Calculated properties

wurtzite-type Zn0.67Mg0.33O(0001) capacitor with Ta-terminated TaC(111) electrodes at zero bias, N = 8 cation planes, ordered alloy, minority cation in zigzag chains, rock-salt TaC strained to the film, single domain, planes counted from the interface the polarization is directed away from
functional: r²SCAN+rVV10
remark: not checked against measurements; an interface reacted
out-of-plane polar cation-anion offset in cation plane 1: 0.83 Å
out-of-plane polar cation-anion offset in cation plane 2: 0.60 Å
out-of-plane polar cation-anion offset in cation plane 3: 0.60 Å
out-of-plane polar cation-anion offset in cation plane 4: 0.60 Å
out-of-plane polar cation-anion offset in cation plane 5: 0.60 Å
out-of-plane polar cation-anion offset in cation plane 6: 0.60 Å

tetragonal (P4mm) BaTiO3(001) sandwiched between short-circuited Pt(001) electrodes, 17 cation planes thick, ending in TiO2, fcc Pt strained to fit the film, abrupt single-domain model, with Hf in place of all the outermost cations at its top interface, polarized toward the top interface, reached by spontaneous reversal from the opposite polarity, planes counted from the interface that the polarization points away from
functional: r²SCAN+rVV10
remark: not checked against measurements
out-of-plane polar cation-anion offset in cation plane 1: 0.06 Å
out-of-plane polar cation-anion offset in cation plane 2: 0.14 Å
out-of-plane polar cation-anion offset in cation plane 3: 0.15 Å
out-of-plane polar cation-anion offset in cation plane 4: 0.14 Å
out-of-plane polar cation-anion offset in cation plane 5: 0.15 Å
out-of-plane polar cation-anion offset in cation plane 6: 0.14 Å

polar Pca2_1 ZrO2(001) slab between the (110) faces of two tungsten electrodes shorted together, 8 cation planes thick, bcc W strained to fit the film, abrupt single-domain model, polarization counted from cubic fluorite, with 1 O added for each outermost cation at its top interface, polarized away from the top interface, planes counted from the interface that the polarization points away from
functional: r²SCAN+rVV10
remark: not checked against measurements
out-of-plane polar cation-anion offset in cation plane 1: 0.27 Å
out-of-plane polar cation-anion offset in cation plane 2: 0.27 Å
out-of-plane polar cation-anion offset in cation plane 3: 0.28 Å
out-of-plane polar cation-anion offset in cation plane 4: 0.29 Å
out-of-plane polar cation-anion offset in cation plane 5: 0.29 Å
out-of-plane polar cation-anion offset in cation plane 6: 0.30 Å

metal–ferroelectric–metal stack (P4mm KNbO3 (001) film, VN (001) electrodes, short-circuited), 17 cation planes thick, ending in KO, rock-salt VN strained to fit the film, started as one domain, polarity named as it started, planes counted from the interface that the polarization points away from
functional: r²SCAN+rVV10
remark: not checked against measurements; the film split into two opposed domains, so its polarization and field are only means
out-of-plane polar cation-anion offset in cation plane 1: 0.50 Å
out-of-plane polar cation-anion offset in cation plane 2: 0.24 Å
out-of-plane polar cation-anion offset in cation plane 3: 0.15 Å
out-of-plane polar cation-anion offset in cation plane 4: 0.19 Å
out-of-plane polar cation-anion offset in cation plane 5: 0.10 Å
out-of-plane polar cation-anion offset in cation plane 6: 0.14 Å

a shorted capacitor of polar (Pca21) ZrO2 (111) between Ru(0001) electrodes, 6 cation planes thick, hcp Ru strained to fit the film, abrupt single-domain model, polarization counted from cubic fluorite, with 1/2 O added and 1/2 H added for each outermost cation at its top interface, polarized away from the top interface, planes counted from the interface that the polarization points away from
functional: r²SCAN+rVV10
remark: not checked against measurements
out-of-plane polar cation-anion offset in cation plane 1: 0.17 Å
out-of-plane polar cation-anion offset in cation plane 2: 0.16 Å
out-of-plane polar cation-anion offset in cation plane 3: 0.17 Å
out-of-plane polar cation-anion offset in cation plane 4: 0.17 Å
out-of-plane polar cation-anion offset in cation plane 5: 0.17 Å
out-of-plane polar cation-anion offset in cation plane 6: 0.21 Å

wurtzite-type Al0.67Sc0.33N(0001) capacitor with Ti-terminated TiN(111) electrodes at zero bias, 8 cation planes thick, ordered alloy with zigzag chains of the rarer cation, rock-salt TiN strained to fit the film, abrupt single-domain model, polarized from bottom to top, with one N moved from the film's outermost layer into the electrode at the bottom interface, one per 55 Å², neutral cell, planes counted from the interface that the polarization points away from
functional: r²SCAN+rVV10
remark: not checked against measurements; the electrode is strained by up to 5.6%
out-of-plane polar cation-anion offset in cation plane 1: 0.65 Å
out-of-plane polar cation-anion offset in cation plane 2: 0.54 Å
out-of-plane polar cation-anion offset in cation plane 3: 0.53 Å
out-of-plane polar cation-anion offset in cation plane 4: 0.54 Å
out-of-plane polar cation-anion offset in cation plane 5: 0.54 Å
out-of-plane polar cation-anion offset in cation plane 6: 0.54 Å